CdHg3S3Te (Pmm2) | rev-vdW-DF2 | formation energy per atom: -0.16 eV atom⁻¹
GeO₈Sn₃ (C2/m, monoclinic) | HSE06@PBE | calculated energy band gap: 2.31 eV
zinc-blende SZn (F4̄3m, cubic) | MACE-MPA-0 (machine-learned potential) | energy per atom referenced to the P3m1 structure: -1.77 meV per atom
gallium aluminum nitride GaAlN₂ (P3m1, trigonal), +2% uniaxial deformation along [0001], cell otherwise fixed | GGA-PBEsol | me*: 0.23 mₑ
scandium indium aluminum oxide ScIn₂AlO₆ (R3, rhombohedral) | vdW-DF-C09 | θD from elastic constants: 531.2 K
SSeSn₂ (R3̄m, rhombohedral), (112̄0) in-plane biaxial strain of -1.5%, no out-of-plane cell relaxation | GGA-PBE | lowest zone-centre optic mode frequency (negative when imaginary): 29.52 1/cm
TaNb3C4 (C2/m) | PET-OMat-S (machine-learned potential) | Hill-averaged shear modulus GH: 161.6 GPa | VRH Young's modulus: 409.4 GPa | Poisson's ratio (Hill): 0.267 | speed of sound (longitudinal, polycrystalline): 7.406 km/s | transverse elastic wave velocity in the polycrystal: 4.178 km/s | θD from elastic constants: 615.1 K
lead strontium iridium oxide Pb₂SrIrO₆ (Fm3̄m, cubic) | r²SCAN | electronic DOS in a window of about ±0.2 eV centered on the Fermi energy: 0.611 states/eV per atom
Cu₂GaIN₂ (I4̄m2, tetragonal) | r²SCAN (remark: doubtful: it includes the strain energy of another functional's geometry) | formation energy per atom: 0.30 eV atom⁻¹
rhodium iridium oxide RhIr₃O₈ (Cmmm, orthorhombic), ε_biax = +2% in the (001) plane | LDA (remark: doubtful) | energy difference ΔE with respect to the unstrained lattice: 11.20 meV per atom
BiS₄SbSn (R3m, rhombohedral) | LDA (remark: doubtful: it relaxed to a cell whose proportions differ from the given one's by over 8%) | electronic DOS in a window of about ±0.2 eV centered on the Fermi energy: 0.504 states/eV per atom
hafnium vanadium oxide HfVO₄ (P2₁/c, monoclinic) | GGA-PBEsol | average volume per atom: 11.1 Å^3/atom
Mo₄SeTe₇ (P3m1, trigonal), uniaxial [11̄00] strain of -0.5% | GGA-PBEsol (remark: doubtful: the k-points may have missed a band edge, or a crossing of bands) | me*: 0.82 mₑ
Bi₂Sb₄Se₆Te₃, sheet | PBE+D3(BJ) | me*: 0.10 mₑ
magnesium zirconium tin oxide Mg₄ZrSnO₈ (P2/m, monoclinic), ε_biax = +4.5% in the (001) plane | GGA-PBEsol | energy difference ΔE with respect to the unstrained lattice: 34.11 meV per atom | mean in-plane stress σ∥ (positive = tensile): 9.964 GPa
potassium cadmium antimonide KCdSb (P4/nmm, tetragonal), ε_biax = -3% in the (001) plane | r²SCAN | calculated direct gap Eg,dir: 0.313 eV
Bi2FeAlO6 (R3), +2% uniaxial strain along [0001] | LDA+U | me*: 2.80 mₑ
Hg₅S₃Se₂ (I4̄m2, tetragonal) | GGA-PBEsol | elastic stiffness coefficient c44: 22.80 GPa | Poisson's ratio (Hill): 0.378 | speed of sound (longitudinal, polycrystalline): 3.130 km/s | transverse elastic wave velocity in the polycrystal: 1.386 km/s | θD from elastic constants: 155.8 K
Fe₃CoNi intermetallic (Fmm2, orthorhombic), ε_biax = -2.4% in the (100) plane | MEAM (force field) | average volume per atom: 11.5 Å^3/atom
FeCoPdNi intermetallic (Pmmm, orthorhombic), uniaxial [010] strain of -3% | GGA-PBE | average volume per atom: 12.3 Å^3/atom
GeSi (I4̄m2, tetragonal), ε_biax = -0.8% in the (001) plane | GFN1-xTB (tight binding) (remark: doubtful: the gap is so narrow that the bands may be inverted) | harmonic average of the effective mass of holes over crystal directions: 0.174 mₑ
BaSrZr2O6 (Fm-3m) | GGA-PBEsol | average volume per atom: 14.4 Å^3/atom
calcium tin lead chloride CaSnPbCl₆ (P312, trigonal), ε_biax = +1.2% in the (0001) plane | GGA-PBEsol | εzz (z normal to the (0001) plane): -1.980 %
HgPb intermetallic (R3̄m, rhombohedral) | r2SCAN+D3(BJ) | calculated energy band gap: 0.00 eV